According to r²SCAN, the (100) face of Pd₅B₂ [#15] (remark: on (100), with the saddle 0.71 eV below the gas) has an energy barrier for dissociating gaseous H₂S on the surface (r²SCAN) of 0.00 eV.
According to the study of a molecule's splitting in DFT (r²SCAN, on a path from the gas that only a learned potential relaxed), the (111) face of L12-ordered CoPt₃ (remark: on (111)) has an energy barrier for dissociating gaseous H₂S on the surface (r²SCAN) of 0.00 eV.
At the r²SCAN level, the (010) face of TmNiGa₄ [#63] (remark: on (010), with the saddle 0.55 eV below the gas) shows an energy barrier for dissociating gaseous H₂S on the surface (r²SCAN) of 0.00 eV.
At the r²SCAN level, the (11-21) face of PrNiIn [#189] (remark: on the PrNi side of (11−21), with the saddle 0.74 eV below the gas) shows an energy barrier for dissociating gaseous H₂S on the surface (r²SCAN) of 0.00 eV.
According to r²SCAN, the (012) face of ordered NiGe₀.₂₅Si₀.₇₅ [#11] (remark: on (012), with the saddle 0.32 eV below the gas) has an energy barrier for dissociating gaseous H₂S on the surface (r²SCAN) of 0.00 eV.
According to r²SCAN, the (0001) face of Fe2P-type Pd₂Ge (remark: on the Pd3Ge side of (0001), with the saddle 0.32 eV below the gas) has an energy barrier for dissociating gaseous H₂S on the surface (r²SCAN) of 0.00 eV.
At the the study of a molecule's splitting in DFT (r²SCAN, on a path from the gas that only a learned potential relaxed) level, the (10-10) face of MgNi₃B₂ [#181] (remark: on the MgNi side of (10−10)) shows an energy barrier for dissociating gaseous H₂S on the surface (r²SCAN) of 0.00 eV.
According to r²SCAN, the (10-10) face of SrPd₂Ga₃ [#191] (remark: on the SrGa side of (10−10), with the saddle 0.57 eV below the gas) has an energy barrier for dissociating gaseous H₂S on the surface (r²SCAN) of 0.00 eV.
At the r²SCAN level, the (101) face of BaPd₄P₂ [#136] (remark: on (101), with the saddle 0.72 eV below the gas) shows an energy barrier for dissociating gaseous H₂S on the surface (r²SCAN) of 0.00 eV.
According to r²SCAN, the (201) face of Pd₅Ga₃ [#55] (remark: on (201), with the saddle 0.37 eV below the gas) has an energy barrier for dissociating gaseous H₂S on the surface (r²SCAN) of 0.00 eV.
According to r²SCAN, the (112) face of TiWNi₆ [#123] (remark: on (112), with the saddle 0.82 eV below the gas) has an energy barrier for dissociating gaseous H₂S on the surface (r²SCAN) of 0.00 eV.
According to r²SCAN, the (100) face of half-Heusler LaPdBi (remark: on (100), with the saddle 0.47 eV below the gas) has an energy barrier for dissociating gaseous H₂S on the surface (r²SCAN) of 0.00 eV.
According to r²SCAN, the (100) face of Pd₃Sb [#51] (remark: on the second side of (100), with the saddle 0.39 eV below the gas) has an energy barrier for dissociating gaseous H₂S on the surface (r²SCAN) of 0.00 eV.
According to the study of a molecule's splitting in DFT (r²SCAN, on a path from the gas that only a learned potential relaxed), the (116) surface of Pt7InSi2 [I4/mmm] (remark: on (116)) has an energy barrier for dissociating gaseous H₂S on the surface (r²SCAN) of 0.00 eV.
According to the study of a molecule's splitting in DFT (r²SCAN, on a path from the gas that only a learned potential relaxed), the (101) face of ScNiSi [#62] (remark: on (101)) has an energy barrier for dissociating gaseous H₂S on the surface (r²SCAN) of 0.00 eV.
According to r²SCAN, the (0001) face of Sr₃Pd₂Zn₂P₄ [#164] (remark: on (0001), with the saddle 0.06 eV below the gas) has an energy barrier for dissociating gaseous H₂S on the surface (r²SCAN) of 0.00 eV.